When the Ir-Fe compound Ir3Fe [Cmcm] is calculated with r²SCAN, the density of states N(E) averaged over approximately EF ± 0.4 eV is 0.846 states/eV per atom and the largest local spin magnetic moment μ_spin is 3.054 μ_B.
When the Ba-Al compound BaAl4 [I4/mmm] ((001) plane strained biaxially by +0.75%) is calculated with LDA, the density of states N(E) averaged over approximately EF ± 0.2 eV is 0.300 states/eV per atom.